When VZr3C2P2 (P-3m1) is calculated with DFT-PBEsol, the frequency of the lowest Γ-point optical mode (negative values denote imaginary frequencies) is 70.02 cm^-1. We ran PET-OMAD-S (machine-learned potential) on perovskite yttrium scandate (-3% uniaxial strain along [001]) and found that its V/N is 12 Å^3/atom. When CdPb4S3Se2 (R3m) (+0.75% biaxial strain in the (11-20) plane) is calculated with DFT-r2SCAN, the strain-induced change in total energy is 0.674 meV per atom and the mean in-plane stress (negative in compression) is 0.598 GPa. When Mg2CrTaN4 (P2/m) (+1.5% uniaxial strain along [100], other dimensions held) is calculated with PBEsol+DMFT, the largest paramagnetic-state d-shell local moment at long times is 2.859 μB and the max. d-shell μ_inst is 3.080 μB. When PdPt3Se8 (R-3) is calculated with DFT-HSE06, the V/N is 20 Å^3/atom. When SnSr3Se (Pm-3m) is calculated with vdW-DF2, the bulk modulus B is 26 GPa. We ran MACE-MPA-0+D3(BJ) (machine-learned potential) on C14H10Cl4FeO2S7 (P-1) and found that its frequency of the lowest Γ-point optical mode (negative values denote imaginary frequencies) is 23.27 cm^-1. We ran SCAN on TiSnBr6 (C2/m) (on the lattice of SnZrBr6) and found that its calculated minimum direct band gap is 1.133 eV. When C7H7NO2Se4 (P21/c) is calculated with r²SCAN+rVV10 (remark: doubtful: it includes the strain energy of another functional's geometry), the ΔHf is -0.1 eV per atom. We ran DFT-PBEsol on Co3FeTi4 (P4/mmm) and found that its V/N is 13 Å^3/atom. When GaAuNa2F6 (C2/m) (+1% biaxial strain in the (100) plane) is calculated with DFT-HSE06, the V/N is 15 Å^3/atom. When AlKSiO4 (I-4) (-1.5% biaxial strain in the (001) plane) is calculated with DFT-r2SCAN, the directionally averaged hole effective mass (harmonic mean) is 2.532 m₀, the median energy of optical transitions is 13.86 eV, the strain-induced change in total energy is 2.578 meV per atom and the mean in-plane stress (negative in compression) is -1.606 GPa.